Crystal; Symmetry; Functional; Computed band gap by G0W0, before the exciton [eV]
orthorhombic Ba3O7Sr4; Immm; G0W0@r2SCAN, before the exciton; 4.51